Calculated properties

| crystal | case | functional | remark | result |
|---|---|---|---|---|
| gas-phase dissociation CH2FCH2F⁻ (in loosely held pieces) → CH2F⁻ + CH2F | parent molecule: 1,2-difluoroethane | ωB97M-V//ωB97X-D3(BJ) | not checked against measurements; the ion is at best metastable; a dipole-bound anion wouldn't show in this basis | fragmentation energy at 0 K 2.97 eV |
| Ru(0001) (clean surface) | Cu atom (in C5H7CuO2; bonded to O, and to 3 Ru of the surface) of the adsorbed product of the step Cu(acac)2 → Cu(acac)* + acac*, θ = 0.99 nm⁻² | r²SCAN+rVV10 | the product may have lower forms | bond distance R(Cu–O) 1.90 Å; closest Cu–Ru contact distance to the surface 2.44 Å; longest Cu–Ru bond length to the surface 2.58 Å; height z (z = 0 at the top heavy atom of the adsorbate-free surface) 2.0 Å |